Calculations on yavapaiite-type BaGe(PO4)2 with r2SCAN+rVV10 yield a density ρ of 4.32 g cm⁻³, an E_hull (compound itself excluded from the hull) of -43 meV/atom and a cohesive energy Ec of 5.63 eV atom⁻¹.
With the RPA on parting layers (on PBEsol's orbitals, with r2SCAN+rVV10's spacing and relaxation), we obtain for Mg2Al2S5 in P-3m1 a RPA interlayer binding energy of 11.3 meV/Å^2.
Calculations on Si53C in F-43m with r2SCAN, harmonic yield a lowest optical phonon frequency ω_opt(Γ) in r2SCAN (< 0 if imaginary) of 110 1/cm, a max. phonon frequency at q = 0 (r2SCAN, without NAC) of 577 1/cm, a wavenumber of the largest imaginary mode at the r²SCAN level (written as negative, 0 if absent) of 0 1/cm, a maximum phonon frequency (r2SCAN) of 579 1/cm, a phonon DOS centroid (r2SCAN) of 342 1/cm and an upper bound over lower bound of the lowest forbidden phonon frequency range (DFT-r2SCAN, 1 if there is none) of 1.1.
Calculations on RuVTe3 in P21/m with r2SCAN+rVV10 yield a density ρ of 7.03 g cm⁻³, an E_hull (compound itself excluded from the hull) of 256 meV/atom, a cohesive energy Ec of 4.07 eV atom⁻¹ and a D(EF) of 0.40 per eV per atom.
With DFT-r2SCAN, we obtain for a neutral Ge vacancy (VGe) in Cr2GeO6 in P42/mnm a vacancy-induced change in total magnetic moment of -4 μ_B.
Calculations on a (21-30)-oriented surface of hexagonal YGaO3 in P63cm with DFT-r2SCAN yield a surface formation energy of 1.02 J m⁻².
Calculations on Bi2Nb3S6 in P63/mcm with DFT-r2SCAN yield a V/N of 22.9 Å³ per atom.
With DFT-r2SCAN, we obtain for a (001)-oriented surface of AlCrO3 in P21/m an E_vac − E_VBM of 5.96 eV.
With the study of adsorption in BEEF-vdW (on RPBE's structures), we obtain for the (112) surface of Mo2NiB2 in Immm a BEEF-vdW ensemble uncertainty in the H adsorption energy of 0.07 eV.
With DFT-r2SCAN, we obtain for a (21-30)-oriented surface of Hf2RuAl3 in P63/mmc a work function Φ of 3.99 eV.
With r2SCAN+U, we obtain for Zn4Cr3V(P2O7)4 in P1 (remark: the magnetic order is undecided) a largest site-resolved magnetic moment of 3.15 μ_B, a magnetization of 0.17 T and an energy of the lowest non-ferromagnetic order relative to the ferromagnetic state of 0.0 meV per magnetic atom.
With DFT-r2SCAN, we obtain for Cd3SbO4(BO3) in Pna21 a computed direct band gap of 1.87 eV.
With DFT-r2SCAN, we obtain for Mg6Pt5Zn in P2/m a computed band-gap energy of 0.00 eV.
Calculations on a neutral O vacancy (Vac_O) in TiV3O6 in R3 (under oxygen-rich conditions) with DFT-r2SCAN yield a formation enthalpy of 5.93 eV.
Calculations on NaAlP2S6 in Fdd2 with r2SCAN+rVV10 yield a V/N of 22.6 Å³ per atom.
Calculations on a (110)-oriented surface of Ga2SbSe in P4/mmm with r2SCAN+rVV10 yield a surface formation energy of 0.40 J m⁻².
With DFT-r2SCAN, we obtain for Ti8CN3 in C2/m (remark: the magnetic order is undecided) a net magnetic moment μ of 0.19 μB/atom.
With DFT-r2SCAN, we obtain for interstitial H in Sc8C3N in R-3m an interstitial hydrogen binding energy of 1.04 eV, a change in cell volume induced by one extra hydrogen atom of -1.9 Å³ and a change in total magnetic moment of the cell on adding one H atom of 0.00 μ_B.
Calculations on Ga2GeO5 in P-1 with r2SCAN+rVV10 yield a density ρ of 5.80 g cm⁻³, an E_hull (compound itself excluded from the hull) of 18 meV/atom and a cohesive energy Ec of 5.08 eV atom⁻¹. Experimentally, Ga2GeO5 (Pnnm) has a density of 4.98 g/cm³.
With r2SCANh, we obtain for Ga28Al3SbO48 in P1 a net magnetic moment μ of 0.00 μB/atom.
Calculations on Sr3MnTiO7 in Cmcm with r2SCAN+U yield an enthalpy of formation of -3.05 eV atom⁻¹.
With DFT-HSE06, we obtain for ordered Mg0.2Cd0.8Se in I-4 a net magnetic moment μ of 0.00 μB/atom.
With DFT-r2SCAN, we obtain for CoAl35As36 in P-3m1 an enthalpy of formation of -0.29 eV atom⁻¹.
Calculations on Ca3TeO6 in R-3 with r2SCAN+rVV10 yield a density ρ of 4.10 g cm⁻³, an E_hull (compound itself excluded from the hull) of 8 meV/atom and a cohesive energy Ec of 5.30 eV atom⁻¹.
Calculations on the (110) surface of Pd2Te in Cmc21 with DFT-r2SCAN yield a surface formation energy of 0.52 J m⁻².
With DFT-r2SCAN, we obtain for CaPbAl4O8 in Imm2 an enthalpy of formation of -3.00 eV atom⁻¹.
Calculations on CaTe3 in Cmcm with r2SCAN+rVV10 yield a density ρ of 5.61 g cm⁻³, a cohesive energy Ec of 3.23 eV atom⁻¹ and a D(EF) of 0.667 per eV per atom.
Calculations on a (10-13)-oriented surface of LaScCu2Si2 in P-3m1 with DFT-r2SCAN yield a surface formation energy of 1.38 J m⁻².
Calculations on In6WO12 in R-3 with DD-r2SCANH with spin-orbit coupling yield a computed band-gap energy of 4.45 eV.
With DFT-HSE06, we obtain for K2NaGaP2 in Ibam a computed direct band gap of 2.26 eV and a computed band gap including spin-orbit coupling of 2.25 eV.
Calculations on FeCo4Ni7 in P4/mmm with DFT-r2SCAN yield a largest site-resolved magnetic moment of 3.13 μ_B, a magnetization of 1.41 T, an unsigned degree of spin polarisation at EF of 61 % and an energy of the lowest non-ferromagnetic order relative to the ferromagnetic state of 40 meV per magnetic atom.
Calculations on ordered CuIn0.0625Al0.9375SeS in C2 with r2SCANh yield a net magnetic moment μ of 0.00 μB/atom.